DFT results

A random substitutional alloy of LaY0.25Pd0.75O3 (Pnma, No. 62) was studied in DFT-r2SCAN, where its mean nearest neighbour distances (Y–O) equals 2.22 Å and its mean nearest neighbour distances (Pd–O) equals 2.12 Å.
A random alloy of Ba2V0.75Fe0.25O4 (P21/c) was studied in r2SCAN+U, where its mean nearest neighbour distances (V–O) equals 1.76 Å and its mean nearest neighbour distances (Fe–O) equals 1.88 Å.
A random substitutional alloy of W0.75Zr0.25S2 (R3m, No. 160) was studied in r2SCAN+rVV10, where its mean nearest neighbour distances (W–S) equals 2.42 Å and its mean nearest neighbour distances (Zr–S) equals 2.54 Å.
Within DFT-r2SCAN, a random substitutional alloy of Zn0.25Mn0.75Se (F-43m, No. 216) is found to have a mean nearest neighbour distances (Zn–Se) of 2.47 Å and a mean nearest neighbour distances (Mn–Se) of 2.53 Å.
A random substitutional alloy of Co1.5Rh0.5MnGe (Fm-3m, No. 225) was studied in DFT-r2SCAN, where its mean nearest neighbour distances (Co–Mn) equals 2.49 Å, its mean nearest neighbour distances (Co–Ge) equals 2.49 Å, its mean nearest neighbour distances (Rh–Mn) equals 2.56 Å and its mean nearest neighbour distances (Rh–Ge) equals 2.55 Å.
A random substitutional alloy of Mo0.476Nb0.524Si2 (P6_222, No. 180) was studied in DFT-r2SCAN, where its mean nearest neighbour distances (Mo–Si) equals 2.65 Å and its mean nearest neighbour distances (Nb–Si) equals 2.67 Å.
A random substitutional alloy of Co2MnSi0.25Sn0.75 (Fm-3m, No. 225) was studied in DFT-r2SCAN, where its mean nearest neighbour distances (Co–Si) equals 2.44 Å and its mean nearest neighbour distances (Co–Sn) equals 2.57 Å.
A random substitutional alloy of Zr0.75Nb2.25Zn3N (Fd-3m, No. 227) was studied in DFT-r2SCAN, where its mean nearest neighbour distances (Zr–N) equals 2.23 Å and its mean nearest neighbour distances (Nb–N) equals 2.17 Å.
Within DFT-r2SCAN, a random substitutional alloy of Gd1.75La0.25Sn2O7 (Fd-3m, No. 227) is found to have a mean nearest neighbour distances (Gd–O) of 2.47 Å and a mean nearest neighbour distances (La–O) of 2.53 Å.
A random alloy of Sc2S0.75Se2.25 (Fddd) was studied in DFT-r2SCAN, where its mean nearest neighbour distances (Sc–S) equals 2.60 Å and its mean nearest neighbour distances (Sc–Se) equals 2.70 Å.
Within DFT-r2SCAN, a random substitutional alloy of Gd0.875Bi0.125VO4 (I4_1/amd, No. 141) is found to have a mean nearest neighbour distances (Gd–O) of 2.41 Å and a mean nearest neighbour distances (Bi–O) of 2.44 Å.
Within r2SCAN+rVV10, a random alloy of Ti0.367Zr0.633S3 (P21/m) is found to have a mean nearest neighbour distances (Ti–S) of 2.54 Å and a mean nearest neighbour distances (Zr–S) of 2.63 Å.
A random substitutional alloy of Mg0.5Mn0.5Se (F-43m, No. 216) was studied in r2SCAN+rVV10, where its mean nearest neighbour distances (Mg–Se) equals 2.56 Å and its mean nearest neighbour distances (Mn–Se) equals 2.53 Å.
A random substitutional alloy of GdAl0.5Sc0.5O3 (Pnma, No. 62) was studied in DFT-r2SCAN, where its mean nearest neighbour distances (Al–O) equals 1.95 Å and its mean nearest neighbour distances (Sc–O) equals 2.07 Å.
Within DFT-r2SCAN, a random alloy of TiNbGaC (P63/mmc) is found to have a mean nearest neighbour distances (Ti–C) of 2.13 Å and a mean nearest neighbour distances (Nb–C) of 2.17 Å.
Within DFT-r2SCAN, a random substitutional alloy of Ni0.5Fe0.5Al (Pm-3m, No. 221) is found to have a mean nearest neighbour distances (Ni–Al) of 2.49 Å and a mean nearest neighbour distances (Fe–Al) of 2.51 Å.